Simulation summary

compound, system, functional, remark, Bader partial charge on the reacting W atom in the transition-state structure [e], Bader partial charge on the reacting C atom in the transition-state structure [e], Bader partial charge on the reacting H atom in the transition-state structure [e]
clean (110) facet of W, "reaction AlEt3 → C6H14Al* + H* (by C-H scission; AlEt3 = triethylaluminium) at a full inhibitor layer of aniline (bound by aniline → C6H6N* + ½ H2; 2.7 per nm²), supercell area of 1.48 nm²", r2SCAN+rVV10, "an unconfirmed saddle; the inhibitors move aside, over an unknown barrier", 0.26, -0.62, -0.25